DFT results

Within r²SCAN+rVV10, Ta$_{2}$CSi (R-3m, No. 166) (remark: doubtful: it includes the strain energy of another functional's geometry) is found to have a formation energy of -0.39 eV per atom.